DFT results

With LDA on r2SCAN+rVV10 geometries, we obtain for a shorted capacitor of polar (Pca21) Hf0.5Zr0.5O2 (111) between Co(0001) electrodes (6 cation planes thick, ordered alloy, hcp Co strained to fit the film, abrupt single-domain model, polarization counted from cubic fluorite) (remark: the same calculation in r2SCAN+rVV10 missed its lab check; includes any change in the interface's bonding) a Φn(P away from electrode) − Φn(P toward electrode) of 0.02 eV.